Simulation summary

tetragonal Bi2Sr2CaCu2O8 (space group I4/mmm), P = 3 GPa
functional: PBE+D3(BJ)
near-Fermi-level density of states (DOS, window half-width ≈ 0.4 eV): 0.163 states/eV per atom

orthorhombic Ru4IrCu3Al6 intermetallic (space group Amm2)
functional: r2SCAN meta-GGA
near-Fermi-level density of states (DOS, window half-width ≈ 0.4 eV): 0.450 states/eV per atom

Hf3WSi2 (space group C2)
functional: optB88-vdW
near-Fermi-level density of states (DOS, window half-width ≈ 0.4 eV): 0.563 states/eV per atom

trigonal WTeReS9 (space group P3m1)
functional: DFT (PBE)
remark: doubtful: the average over energy may be far from the value at the Fermi level itself, and can even change the other way
near-Fermi-level density of states (DOS, window half-width ≈ 0.4 eV): 0.468 states/eV per atom

hexagonal Nb3ReS8 (niobium rhenium sulfide) (space group P-6m2), P = 1.5 GPa
functional: PBE+D3(BJ)
near-Fermi-level density of states (DOS, window half-width ≈ 0.4 eV): 0.662 states/eV per atom

monoclinic Cd6SSe2Te3 (space group C2/m)
functional: rev-vdW-DF2
near-Fermi-level density of states (DOS, window half-width ≈ 0.4 eV): 0.258 states/eV per atom

TiTaHfCo9 (space group P4mm)
functional: DFT (PBEsol)
near-Fermi-level density of states (DOS, window half-width ≈ 0.4 eV): 1.277 states/eV per atom
spin polarization around the Fermi energy: -9.15 %
maximum local spin moment: 0.444 μB

hexagonal Ta2NbV3N6 (tantalum niobium vanadium nitride) (space group P-6), +3% biaxial strain in (0001), no Poisson relaxation
functional: vdW-DF-C09
remark: doubtful: the average over energy may be far from the value at the Fermi level itself, and can even change the other way
near-Fermi-level density of states (DOS, window half-width ≈ 0.4 eV): 0.253 states/eV per atom

BaPbNb2O6 (space group P4/mmm), P4/mmm order with 33% unlike pairs
functional: LAK
near-Fermi-level density of states (DOS, window half-width ≈ 0.4 eV): 0.295 states/eV per atom

orthorhombic NbTi3O8 (niobium titanium oxide) (space group C222)
functional: DFT (PBE)
remark: doubtful
near-Fermi-level density of states (DOS, window half-width ≈ 0.4 eV): 0.335 states/eV per atom

trigonal Hg2Sb2Te5 (space group P3m1), P3m1-ordered, unlike-pair fraction 29%
functional: r2SCAN meta-GGA
near-Fermi-level density of states (DOS, window half-width ≈ 0.4 eV): 0.372 states/eV per atom

Ag12Sn3Sb (space group Pmm2), -4.5% uniaxial strain along [100]
functional: r2SCAN meta-GGA
near-Fermi-level density of states (DOS, window half-width ≈ 0.4 eV): 0.246 states/eV per atom
strain-induced change in total energy: 10.59 meV per atom
tension-positive uniaxial stress: -4.166 GPa